First-principles data

With r2SCAN+rVV10, we obtain for the (001) surface of Ag2CdSiS4 (I-42m) a depth of the conduction band minimum below the vacuum level in semilocal DFT of 3.85 eV and a semilocal ionisation potential IP = E_vac − EV of 5.25 eV.